PBEsol on HSE06 geometries run on orthorhombic hafnium dioxide [#29], defect pair of a hydrogen interstitial defect and a substitutional silicon impurity at the hafnium site, charge 0, spin 1/2, about C1 symmetry, nucleus: O with 1 Si at 1.64 Å and 2 Hf at 2.12 to 2.23 Å, 1.64 Å from the atom with the most spin (remark: this charge is never the stable one; the electron may be partly the host's own) finished: isotropic ¹⁷O hyperfine coupling a = -24.6 MHz, axial ¹⁷O hyperfine coupling b (A∥ = a + 2b) = -5.39 MHz, quadrupole coupling eQVzz/h of ¹⁷O = 3.06 MHz, net spin on the atom (in its Voronoi cell) = 0.032 electrons
HSE06 hybrid DFT run on monoclinic zirconium oxide [#14], defect pair of a substitutional carbon impurity at the oxygen site and a substitutional aluminum impurity at the zirconium site, charge 0, spin 1/2, on the O site with 3 Zr at a mean 2.09 Å, about C1 symmetry, nucleus: O with 3 Zr at 2.10 to 2.19 Å, 2.76 Å from the atom with the most spin (remark: this charge is never the stable one) finished: isotropic ¹⁷O hyperfine coupling a = -13.9 MHz, axial ¹⁷O hyperfine coupling b (A∥ = a + 2b) = -5.33 MHz, quadrupole coupling eQVzz/h of ¹⁷O = 0.69 MHz, field-gradient asymmetry η = 0.62, net spin on the atom (in its Voronoi cell) = 0.035 electrons, net s spin on the atom (in its PAW sphere) = 0.002 electrons
r2SCAN on HSE06 geometries run on magnesia, substitutional sulfur impurity at the oxygen site, charge +1, spin 1/2, about D2h symmetry, nucleus: O with 6 Mg at 2.10 to 2.14 Å, 3.0 Å from the atom with the most spin, mean of 8 alike (remark: in a test radical the isotropic part was over 25% off the all-electron value) finished: isotropic ¹⁷O hyperfine coupling a = -2.83 MHz, axial ¹⁷O hyperfine coupling b (A∥ = a + 2b) = -4.23 MHz
PBEsol on HSE06 geometries run on A-lanthanum(III) oxide, defect pair of a substitutional nitrogen impurity at the oxygen site and a substitutional fluorine impurity at the oxygen site, charge -1, spin 1/2, on the O site with 6 La at a mean 2.73 Å and the O site with 4 La at a mean 2.39 Å, about Cs symmetry, nucleus: O with 4 La at 2.32 to 2.46 Å, 2.46 Å from the atom with the most spin, mean of 2 alike (remark: this charge is never the stable one; the defect's images may have set the spin's place) finished: isotropic ¹⁷O hyperfine coupling a = -0.34 MHz, axial ¹⁷O hyperfine coupling b (A∥ = a + 2b) = -2.54 MHz, net spin on the atom (in its Voronoi cell) = 0.050 electrons